Simulation summary

CCSD(T)//ωB97X-D3(BJ) gives the gas-phase dissociative ionization e⁻ + ZrF2Cl2 → ZrFCl2⁺ + F + 2 e⁻ (remark: not checked against measurements) a minimum energy thermochemically required for the reaction at 0 K of 14.52 eV. PBE0-D3(BJ)//ωB97X-D3(BJ) predicts that the gas-phase dissociative ionization e⁻ + ZnMe(vinyl) → ZnMe⁺ + C2H3 + 2 e⁻ (remark: not checked against measurements) has a minimum energy thermochemically required for the reaction at 0 K of 10.65 eV. ωB97M-V//ωB97X-D3(BJ) gives the gas-phase dissociative ionization e⁻ + RuCp(allyl) → Ru(allyl)⁺ + Cp + 2 e⁻ (remark: not checked against measurements) a minimum energy thermochemically required for the reaction at 0 K of 10.83 eV. PBE0-D3(BJ)//ωB97X-D3(BJ) predicts that neutral loss of SiCl3 on electron ionization of gaseous Zr(SiCl3)Cl3 (products: ZrCl3⁺ + SiCl3 + 2 e⁻) (remark: not checked against measurements) has a minimum energy thermochemically required for the reaction at 0 K of 10.24 eV. B2GP-PLYP-D3(BJ)//ωB97X-D3(BJ) predicts that dissociative electron attachment to gas-phase AlH2I yielding H⁻ and AlHI (remark: not checked against measurements) has a minimum energy thermochemically required for the reaction at 0 K of 2.88 eV. B2GP-PLYP-D3(BJ)//ωB97X-D3(BJ) gives the gas-phase dissociative ionization e⁻ + Sb(OEt)2 → Sb(OEt) + OEt⁺ (rearranged) + 2 e⁻ (remark: not checked against measurements) a minimum energy thermochemically required for the reaction at 0 K of 9.15 eV. r²SCAN-D4//ωB97X-D3(BJ) gives the dipolar dissociation (DD) channel e⁻ + ZrH3 → H⁻ + [ZrH2]⁺ + e⁻ (gas phase) (remark: not checked against measurements) a minimum energy thermochemically required for the reaction at 0 K of 9.44 eV. B2GP-PLYP-D3(BJ)//ωB97X-D3(BJ) gives the formation of the CO⁺/Pt(CO)3⁻ ion pair in electron collisions with free Pt(CO)4 molecules (remark: not checked against measurements) a minimum energy thermochemically required for the reaction at 0 K of 13.43 eV. r²SCAN-D4//ωB97X-D3(BJ) predicts that the gas-phase dissociative electron attachment e⁻ + NiF(acac) → Ni(acac) + F⁻ (acac: acetylacetonato) (remark: not checked against measurements) has a minimum energy thermochemically required for the reaction at 0 K of 1.51 eV. r²SCAN-D4//ωB97X-D3(BJ) predicts that the gas-phase ion-pair formation e⁻ + Zr(NMe2)2(OH)2 → Zr(NMe2)2(OH)⁺ + OH⁻ + e⁻ (remark: not checked against measurements) has a minimum energy thermochemically required for the reaction at 0 K of 9.12 eV. PBE0-D3(BJ)//ωB97X-D3(BJ) gives the gas-phase dissociative ionization e⁻ + CuF(vtms) → CuF⁺ + SiMe3(vinyl) + 2 e⁻ (vtms: vinyltrimethylsilane) (remark: not checked against measurements) a minimum energy thermochemically required for the reaction at 0 K of 12.33 eV. B2GP-PLYP-D3(BJ)//ωB97X-D3(BJ) gives the gas-phase dissociative electron attachment e⁻ + Mg(OEt) → Mg + OEt⁻ (remark: not checked against measurements) a minimum energy thermochemically required for the reaction at 0 K of 0.94 eV. B2GP-PLYP-D3(BJ)//ωB97X-D3(BJ) predicts that the gas-phase dissociative electron attachment e⁻ + TaF5(NCMe) → TaF4(NCMe)⁻ + F (NCMe: acetonitrile) (remark: not checked against measurements) has a minimum energy thermochemically required for the reaction at 0 K of 4.35 eV. CCSD(T)//ωB97X-D3(BJ) predicts that the gas-phase dissociative ionization e⁻ + FeMe2 → FeMe⁺ + CH3 + 2 e⁻ (remark: not checked against measurements) has a minimum energy thermochemically required for the reaction at 0 K of 9.78 eV. r²SCAN-D4//ωB97X-D3(BJ) gives e + SOF3 → O + SF3+ + 2e (dissociative ionization, gas phase) (remark: not checked against measurements) a minimum energy thermochemically required for the reaction at 0 K of 12.73 eV. ωB97M-V//ωB97X-D3(BJ) gives the gas-phase dissociative electron attachment e⁻ + Ta(tBu)Cl4 → Ta(tBu)Cl3⁻ (rearranged) + Cl (remark: not checked against measurements) a minimum energy thermochemically required for the reaction at 0 K of 2.14 eV. B2GP-PLYP-D3(BJ)//ωB97X-D3(BJ) gives dissociative electron attachment to gas-phase AsH2(SH) yielding H⁻ and AsH(SH) (remark: not checked against measurements) a minimum energy thermochemically required for the reaction at 0 K of 2.28 eV. ωB97M-V//ωB97X-D3(BJ) gives the gas-phase ion-pair formation e⁻ + TiPhCl3 → TiPhCl2⁺ (rearranged) + Cl⁻ + e⁻ (remark: not checked against measurements) a minimum energy thermochemically required for the reaction at 0 K of 8.09 eV. ωB97M-V//ωB97X-D3(BJ) gives Br⁺ fragment ion production via e⁻ + SnH3Br → SnH3 + Br⁺ + 2e⁻ in the gas phase (remark: not checked against measurements) a minimum energy thermochemically required for the reaction at 0 K of 15.04 eV. ωB97M-V//ωB97X-D3(BJ) predicts that the gas-phase ion-pair formation e⁻ + SiF2(NEtMe) → SiF2⁻ + NEtMe⁺ (rearranged) + e⁻ (remark: not checked against measurements) has a minimum energy thermochemically required for the reaction at 0 K of 6.82 eV. ωB97M-V//ωB97X-D3(BJ) gives the gas-phase dissociative ionization e⁻ + Rh(Me-amd)(C2H4) → Rh(C2H4) + Me-amd⁺ (rearranged) + 2 e⁻ (Me-amd: N,N'-dimethylacetamidinato) (remark: not checked against measurements) a minimum energy thermochemically required for the reaction at 0 K of 11.23 eV. r²SCAN-D4//ωB97X-D3(BJ) predicts that the gas-phase dissociative electron attachment e⁻ + IrMe(CO)2 → Ir(CO)2 + CH3⁻ (remark: not checked against measurements) has a minimum energy thermochemically required for the reaction at 0 K of 2.50 eV. ωB97M-V//ωB97X-D3(BJ) gives the gas-phase dissociative ionization e⁻ + GaMe2(NHMe) → GaMe(NHMe)⁺ + CH3 + 2 e⁻ (remark: not checked against measurements) a minimum energy thermochemically required for the reaction at 0 K of 9.43 eV. B2GP-PLYP-D3(BJ)//ωB97X-D3(BJ) predicts that Cl⁺ fragment ion production via e⁻ + TeCl4 → TeCl3 + Cl⁺ + 2e⁻ in the gas phase (remark: not checked against measurements) has a minimum energy thermochemically required for the reaction at 0 K of 15.32 eV. CCSD(T)//ωB97X-D3(BJ) predicts that the gas-phase dissociative electron attachment e⁻ + BH2Ph → BH2⁻ + Ph (remark: not checked against measurements; a ground state's spin is unsure) has a minimum energy thermochemically required for the reaction at 0 K of 4.87 eV. r²SCAN-D4//ωB97X-D3(BJ) predicts that the gas-phase dissociative electron attachment e⁻ + SiMe3(tBu) → SiMe3⁻ + tBu (remark: not checked against measurements) has a minimum energy thermochemically required for the reaction at 0 K of 2.42 eV. B2GP-PLYP-D3(BJ)//ωB97X-D3(BJ) predicts that dissociative electron attachment to gas-phase NbOF yielding F⁻ and NbO (remark: not checked against measurements) has a minimum energy thermochemically required for the reaction at 0 K of 2.44 eV. ωB97M-V//ωB97X-D3(BJ) gives the gas-phase dissociative ionization e⁻ + InCl2(OPh) → InCl2⁺ + OPh + 2 e⁻ (remark: not checked against measurements) a minimum energy thermochemically required for the reaction at 0 K of 10.30 eV. r²SCAN-D4//ωB97X-D3(BJ) predicts that the gas-phase dissociative ionization e⁻ + CF2CFCF2 → C2F3 + CF2⁺ + 2 e⁻ (parent molecule: pentafluoroallyl radical) (remark: not checked against measurements) has a minimum energy thermochemically required for the reaction at 0 K of 14.55 eV. ωB97M-V//ωB97X-D3(BJ) predicts that the gas-phase dissociative ionization e⁻ + BH3(PMe3) → BH2(PMe3) + H⁺ + 2 e⁻ (remark: not checked against measurements) has a minimum energy thermochemically required for the reaction at 0 K of 17.43 eV. ωB97M-V//ωB97X-D3(BJ) predicts that the gas-phase dissociative ionization e⁻ + GaH2(SMe) → GaH2 + SMe⁺ + 2 e⁻ (remark: not checked against measurements) has a minimum energy thermochemically required for the reaction at 0 K of 12.71 eV. PBE0-D3(BJ)//ωB97X-D3(BJ) gives the gas-phase dissociative electron attachment e⁻ + Si(iBu)F2 → Si(iBu)F⁻ + F (remark: not checked against measurements) a minimum energy thermochemically required for the reaction at 0 K of 4.62 eV.